## Cs2Ce2NpS6 (C2/m)
r2SCAN+rVV10 results
average QTAIM charge of Cs: 0.82 e
average QTAIM charge of Ce: 1.89 e
average QTAIM charge of Np: 2.05 e
average QTAIM charge of S: -1.24 e

## LaNb3O9 (C2)
r2SCAN meta-GGA results
average QTAIM charge of La: 2.20 e
average QTAIM charge of Nb: 2.91 e
average QTAIM charge of O: -1.22 e